When the reaction C6H9* + H2O → hexyne + OH* at a full inhibitor layer of 3-hexyne (bound by hexyne → C6H9* + ½ H2; 3.3 per nm²) on clean molybdenum (110) surface (at a gas pressure of 10 Pa, in a 1.54 nm² simulation cell) is calculated with transition-state theory on r²SCAN+rVV10 (remark: this method missed its lab check on layers' densities and losses; the loss may only thin the layer), the log₁₀ of the net reaction rate per surface site (s⁻¹) at 150 °C, side reactions ignored is -6.7, the log₁₀ of the net reaction rate per surface site (s⁻¹) at 250 °C, side reactions ignored is -3.8, the log₁₀ of the net reaction rate per surface site (s⁻¹) at 350 °C, side reactions ignored is -1.9 and the log₁₀ of the net reaction rate per surface site (s⁻¹) at 450 °C, side reactions ignored is -0.6.
When the reaction O-[C4H12NSi]* + Hf(OtBu)4 → O-Hf(OtBu)3* + [C4H12NSi]OtBu (Hf(OtBu)4 = tetrakis(tert-butoxo)hafnium) at a full inhibitor layer of bis(dimethylamino)dimethylsilane (bound by SiMe2(NMe2)2 + H* → SiC4H12N* + C2H7N; 2.1 per nm²) on a-SiO2 (4.1 OH/nm²) (at a gas pressure of 10 Pa, in a 1.45 nm² simulation cell) is calculated with transition-state theory on HSE06-D3(BJ)//r²SCAN+rVV10 (remark: not checked against measurements; crowded by its periodic images; one patch of a glass that a learned potential made; the slab has a lower form; with estimated vibrations), the log₁₀ of the net reaction rate per surface site (s⁻¹) at 150 °C, side reactions ignored is -33.6, the log₁₀ of the net reaction rate per surface site (s⁻¹) at 250 °C, side reactions ignored is -28.4 and the log₁₀ of the net reaction rate per surface site (s⁻¹) at 350 °C, side reactions ignored is -24.8.
We ran transition-state theory on optB88-vdW//r²SCAN+rVV10 on the reaction Ta(NMe2)5 → Ta(NMe2)4* + NMe2* (Ta(NMe2)5 = pentakis(dimethylamido)tantalum) at a full inhibitor layer of (dimethylamino)trimethylsilane (bound by SiMe3(NMe2) → SiC5H14N* + ½ H2; 2.0 per nm²), less one molecule per cell, on clean tungsten (110) surface (at a gas pressure of 10 Pa, in a 1.48 nm² simulation cell) (remark: not checked against measurements; a product has no bond to the surface, and might desorb; its electronic state is in doubt; the product can fall back, so it assumes a further step that takes 1 s; the top may be a constrained point on the way into the layer; with estimated vibrations) and found that its log₁₀ of the net reaction rate per surface site (s⁻¹) at 150 °C, side reactions ignored is -5.0, its log₁₀ of the net reaction rate per surface site (s⁻¹) at 250 °C, side reactions ignored is -6.8 and its log₁₀ of the net reaction rate per surface site (s⁻¹) at 350 °C, side reactions ignored is -8.6.
We ran transition-state theory on optB88-vdW//r²SCAN+rVV10 on the reaction Hf(MeCp)2Me(OMe) → Hf(MeCp)2(OMe)* + Me* (Hf(MeCp)2Me(OMe) = methoxo(methyl)bis(methylcyclopentadienyl)hafnium) at a full inhibitor layer of trimethoxy(propyl)silane (bound by Si(nPr)(OMe)3 → SiC6H15O3* + ½ H2; 1.9 per nm²) on clean ruthenium (0001) surface (at a gas pressure of 10 Pa, in a 1.57 nm² simulation cell) (remark: not checked against measurements; a product has no bond to the surface, and might desorb; an unconfirmed saddle; the product can fall back, so it assumes a further step that takes 1 s; with estimated vibrations) and found that its log₁₀ of the net reaction rate per surface site (s⁻¹) at 150 °C, side reactions ignored is -19.6, its log₁₀ of the net reaction rate per surface site (s⁻¹) at 250 °C, side reactions ignored is -19.0 and its log₁₀ of the net reaction rate per surface site (s⁻¹) at 350 °C, side reactions ignored is -18.8.